First-principles data

Formula, Symmetry, Theory, Remark, Highest optical phonon frequency at Γ [1/cm]
NiCu2Zn3, P-3m1, DFT-PBEsol, without LO-TO splitting, 229
tetragonal Rh₂ScSi, "I4/mmm, No. 139", DFT-PBEsol, without LO-TO splitting, 323
tetragonal In₃Zn₂, "P4/mbm, No. 127", PET-OMat-S (machine-learned potential), without LO-TO splitting, 153
tetragonal AlBaFSi, "P4/nmm, No. 129", SevenNet-l3i5 (machine-learned potential), without LO-TO splitting, 309
tetragonal BeHgS₂, "I-42d, No. 122", DFT-PBEsol, without LO-TO splitting, 536
CdZn2SSe2, I-4m2, PET-MAD-S 1.6+D3(BJ) (machine-learned potential), without LO-TO splitting, 291
V2ZnN, R-3m, PET-OMat-S (machine-learned potential), without LO-TO splitting, 612
tetragonal MoNi₂Ti₃, "P4/mmm, No. 123", PET-OMat-S (machine-learned potential), without LO-TO splitting, 287
hexagonal CuFe₃Sc₂, "P6₃/mmc, No. 194", MACE-MPA-0 (machine-learned potential), without LO-TO splitting, 262
hexagonal TaTi₂, "P6/mmm, No. 191", PET-MAD-S 1.6 (machine-learned potential), without LO-TO splitting, 208
Ta5WMo4, P4/mmm, SevenNet-l3i5 (machine-learned potential), without LO-TO splitting, 196
MgLaYAl, F-43m, DFT-PBEsol, without LO-TO splitting, 221
Nb4V2C3, P31m, DFT-PBEsol, without LO-TO splitting, 701
rhombohedral Cu₂Ge₂Ni₃, "R-3m, No. 166", MACE-MPA-0 (machine-learned potential), without LO-TO splitting, 274
ZrNi2Sn, P63/mmc, DFT-PBEsol, without LO-TO splitting, 239
trigonal Co₃Ru₅, "P3m1, No. 156", DFT-r2SCAN, doubtful; without LO-TO splitting, 261